DFT results

| compound | symmetry | system | theory | remark | Franck–Condon relaxation energy in charge state +1 after a vertical transition from charge state 0 [eV] | Huang–Rhys factor S for relaxation in charge state +1 from the geometry of charge state 0 | ħΩ (charge +1, +1/0 configuration coordinate) [meV] | Franck–Condon relaxation energy in charge state 0 after a vertical transition from charge state +1 [eV] | Huang–Rhys factor S for relaxation in charge state 0 from the geometry of charge state +1 | ħΩ (charge 0, +1/0 configuration coordinate) [meV] |
|---|---|---|---|---|---|---|---|---|---|---|
| 4H-SiC | P63mc | Mg on Si's site next to a vacancy of C, on the hexagonal site of Si and the quasi-cubic site of C, net spin 1 μB at charge +1 and 0 μB at charge 0 | HISS | such values missed their lab check | 0.46 | 7.2 | 57 | 0.53 | 7.7 | 63 |